Task: estimate the DFT (LDA) result for AgPdSn (space group Amm2) (on the lattice of AgInSn).
Answer: near-Fermi-level density of states (DOS, window half-width ≈ 0.2 eV) 0.413 states/eV per atom and mean carrier speed at the Fermi energy 7.161 10⁵ m/s

Task: estimate the DFT-HSE06 result for ScNaTe2 (space group R3m).
Answer: mean atomic volume 32.1 Å3/atom

Q: What does DFT-PBEsol give for MgCa₃O₄ (space group Cmmm)?
A: The softest optical mode frequency at q = 0 (negative if unstable) is 141.5 cm^-1, the direction-averaged lattice contribution to the thermal conductivity at 300 K is 8.508 W/mK and the average κL at 300 K (isotopically pure) is 8.598 W/mK.

Q: What does DFT-HSE06 give for Ca₂Cd₃Se₄Te (space group Cm) (+0.75% uniaxial strain along [100]) (remark: without LO-TO splitting)?
A: The highest optical phonon frequency at Γ is 200 cm^-1.

Task: estimate the DFT-HSE06 result for MgHgTe₂ (space group Pmn2₁) (at 2 GPa).
Answer: unit-cell parameter a 4.553 Å, unit-cell parameter b 9.038 Å, c lattice constant 6.406 Å, volumetric mass density 6.048 g/cm^3, mean NN distance 2.763 Å and shortest Hg–neighbor distance in the first coordination shell 2.797 Å

Q: What does optB88-vdW give for Rb₂AgAuTe₂ (space group P6̄m2)?
A: The formation energy is -0.69 eV atom⁻¹.

Q: What does PET-MAD-S 1.6 (machine-learned potential) give for BaCaH2O2At2 (space group Cm)?
A: The modulus of rigidity (Hill average) is 7.66 GPa, the modulus of elasticity (Hill average) is 20.40 GPa, the maximum phonon frequency at Γ (simulation cell) is 3721 cm^-1, the formation energy referenced to the C2/m phases of CaHOAt and BaHOAt is 12.94 meV per atom, the Poisson's ratio (Voigt–Reuss–Hill average) is 0.332 and the longitudinal acoustic velocity (polycrystalline average) is 2.464 km s⁻¹.

Task: estimate the MS2 result for mercury titanate (space group R3̄) (remark: doubtful: it includes the strain energy of another functional's geometry).
Answer: formation energy -1.97 eV atom⁻¹